{"formula": "Li3BiO4", "sg": "I-43m", "xc": "r2SCAN", "median energy of the optical transitions [eV]": 7.401}
{"formula": "LuSbO4", "sg": "I41/amd, #141", "xc": "r2SCAN", "median energy of the optical transitions [eV]": 8.944}